DFT results

| Compound | Symmetry | System | Method | Remark | Result |
|---|---|---|---|---|---|
| Sr2Re6S11 | R-3c | at 300 K | r2SCAN | - | lattice thermal conductivity (a) 1.6 W/(m K); lattice thermal conductivity (b) 1.6 W/(m K); lattice thermal conductivity (c) 2.8 W/(m K) |
| spinel MgEr2Se4 | - | calculated at 300 K | r2SCAN+rVV10 | - | lattice thermal conductivity 5.3 W/(m K); isotopically pure lattice thermal conductivity 5.3 W/(m K); lattice thermal conductivity in 100 nm grains 2.5 W/(m K); lattice thermal diffusivity 3.6 mm²/s; isochoric heat capacity 1.46 MJ/(m³ K); heat capacity weighted anharmonic linewidth percent of frequency 1.2 |
| Sr2CrO3Br | P4/nmm | at 600 K | r2SCAN+U+rVV10 | - | lattice thermal conductivity (a) 2.9 W/(m K); lattice thermal conductivity (b) 2.9 W/(m K) |
| Nd3MnGaS7 | P63 | at 300 K | r2SCAN | - | lattice thermal conductivity 1.8 W/(m K); isotopically pure lattice thermal conductivity 1.9 W/(m K); lattice thermal conductivity in 100 nm grains 1.3 W/(m K); lattice thermal diffusivity 1.1 mm²/s; isochoric heat capacity 1.71 MJ/(m³ K); heat capacity weighted anharmonic linewidth percent of frequency 2.4 |
| GaSm3O6 | Cmc2_1, #36 | calculated at 300 K | r2SCAN | - | lattice thermal conductivity 5.1 W/(m K); isotopically pure lattice thermal conductivity 5.2 W/(m K); lattice thermal conductivity in 100 nm grains 3.1 W/(m K); lattice thermal diffusivity 2.2 mm²/s; isochoric heat capacity 2.34 MJ/(m³ K); heat capacity weighted anharmonic linewidth percent of frequency 2.0 |
| NiAs2O6 | P-31m, #162 | calculated at 600 K | r2SCAN+U | - | lattice thermal conductivity 10 W/(m K); isotopically pure lattice thermal conductivity 10 W/(m K); lattice thermal conductivity in 100 nm grains 7.3 W/(m K); lattice thermal diffusivity 2.6 mm²/s; isochoric heat capacity 3.80 MJ/(m³ K); heat capacity weighted anharmonic linewidth percent of frequency 2.0 |
| VMg2Y3S8 | R-3m, #166 | calculated at 600 K | r2SCAN | - | lattice thermal conductivity 2.7 W/(m K); isotopically pure lattice thermal conductivity 2.7 W/(m K); lattice thermal conductivity in 100 nm grains 1.9 W/(m K); lattice thermal diffusivity 1.5 mm²/s; isochoric heat capacity 1.73 MJ/(m³ K); heat capacity weighted anharmonic linewidth percent of frequency 4.7 |
| Al2EuSe4 | Cccm, #66 | calculated at 300 K | r2SCAN+rVV10 | - | lattice thermal conductivity 2.4 W/(m K); isotopically pure lattice thermal conductivity 2.5 W/(m K); lattice thermal conductivity in 100 nm grains 1.8 W/(m K); lattice thermal diffusivity 1.6 mm²/s; isochoric heat capacity 1.47 MJ/(m³ K); heat capacity weighted anharmonic linewidth percent of frequency 1.4 |
| tetragonal YOF | P4/nmm | at 300 K | r2SCAN | - | lattice thermal conductivity 5.8 W/(m K); isotopically pure lattice thermal conductivity 5.8 W/(m K); lattice thermal conductivity in 100 nm grains 5.0 W/(m K); lattice thermal diffusivity 2.3 mm²/s; isochoric heat capacity 2.57 MJ/(m³ K); heat capacity weighted anharmonic linewidth percent of frequency 4.9 |
| ordered Mg0.75Cd0.25O | Pmn2_1, #31 | calculated at 600 K | r2SCAN | - | lattice thermal conductivity (a) 9.3 W/(m K); lattice thermal conductivity (b) 8.4 W/(m K); lattice thermal conductivity (c) 11 W/(m K) |
| Mn3CrS6 | R-3 | at 600 K | r2SCAN | metallic, and in good metals electrons carry most of the heat; the lattice part leaves out scattering by electrons, so may be too high | lattice thermal conductivity (a) 1.4 W/(m K); lattice thermal conductivity (b) 1.4 W/(m K); lattice thermal conductivity (c) 1.3 W/(m K) |
| Cr2AgYO8 | I-4, #82 | calculated at 300 K | r2SCAN | - | lattice thermal conductivity (a) 2.4 W/(m K); lattice thermal conductivity (b) 2.4 W/(m K); lattice thermal conductivity (c) 1.7 W/(m K) |